- CaYS2 (space group R-3m): LDA electronic density of states near the Fermi level (within about 0.4 eV) 0.332 states/eV per atom
- InAl2As3 (space group Cmc21): SCAN+rVV10 (remark: doubtful: it includes the strain energy of another functional's geometry) ΔHf -0.5 eV per atom
- ordered W0.5Mo1.5N (space group P-4m2), neutral Mo-on-W antisite defect, 24-site supercell, all Δμ = 0 relative to the elemental phases: HSE06 (remark: doubtful: it includes the strain energy of another functional's geometry) energy of formation -0.4 eV
- Zr8NO2 (space group P-3m1): r²SCAN+D3(BJ) cell volume per atom 18 Å^3/atom
- Nb2CoIrPb2 (space group P-4m2): HISS cell volume per atom 19 Å^3/atom
- Ba6PdAu2Ag (space group R3): vdW-DF2 electronic density of states near the Fermi level (within about 0.4 eV) 0.701 states/eV per atom
- La2GeI2 (space group R-3m), As substituting for Ge, 1 in 7: r²SCAN+D3(BJ) (remark: doubtful) substitutional energy -1.9 eV
- CdGeN2 (space group I-42d): HSE06 cell volume per atom 13 Å^3/atom
- BaRuPF(100) slab (space group P4/nmm), 10.2 Å thin film: PET-MAD-S 1.6 (machine-learned potential) surface energy 1.1 J/m²
- Cu3BiS4 (space group P-43m): r2SCAN cell volume per atom 20 Å^3/atom
- SnGe3Se4S4 (space group P1): B3PW91 calculated band gap 2.8 eV
- HfPd5Al (space group P4/mmm): optB88-vdW electronic density of states near the Fermi level (within about 0.4 eV) 0.205 states/eV per atom, shear modulus (VRH average) 65.52 GPa, Hill-averaged Young's modulus 172.5 GPa, second-order elastic constant C11 226.4 GPa, second-order elastic constant C12 124.6 GPa, second-order elastic constant C13 121.8 GPa
- Sc2S3 (space group Fddd), (010) surface, 7.7 Å film: r2SCAN CBM depth below vacuum 4.2 eV
- Na2CdSTe(11-20) slab (space group P3m1), 11.4 Å thin film: N12-SX calculated band gap 2.5 eV
- ordered CdS0.25Se0.75 (space group Pm), neutral Se vacancy (site 6 of 6), 32-site supercell: HSE06 calculated largest energy gap near the Fermi level 1.754 eV, calculated ε(lowest unoccupied) − ε(highest occupied) 1.754 eV
- hcp Cu (space group P63/mmc): SCAN electronic density of states near the Fermi level (within about 0.4 eV) 0.336 states/eV per atom
- K4ZnBi2 (space group C2221), Sb-on-Bi substitution, substituted fraction x = 1/8: WC (remark: doubtful: it includes the strain energy of another functional's geometry) substitutional energy -0.2 eV
- HfSbTe (space group Immm), (100) surface, 5.8 Å film: TM calculated band gap 0.0 eV
- Ca3ZnN (space group Pm-3m): PBEsol electronic density of states near the Fermi level (within about 0.4 eV) 0.664 states/eV per atom
- Ba9SrCa2 (space group P4/mmm), neutral Ca-on-Ba antisite defect (site 1 of 4), 24-site supercell, all Δμ = 0 relative to the elemental phases: WC (remark: doubtful: it includes the strain energy of another functional's geometry) energy of formation 0.3 eV
- TiRuCoAl (space group F-43m): r2SCAN ΔHf -0.8 eV per atom
- Ca4GeTe5 (space group I4/mmm): r2SCAN (remark: doubtful: the k-mesh, or the interpolation on it, may be too coarse) strong-absorption onset (α = 10 μm⁻¹) 1.672 eV, R at 589 nm 24.18 %, index of refraction n for 589 nm light 1.923, imaginary part of the refractive index at 589 nm 1.265
- Cs2NiBrCl5 (space group I4mm): DD-r²SCANH calculated largest energy gap near the Fermi level 2.297 eV, calculated ε(lowest unoccupied) − ε(highest occupied) 2.297 eV
- Fr2NbBr6 (space group Fm-3m): PBEsol bulk modulus K 11 GPa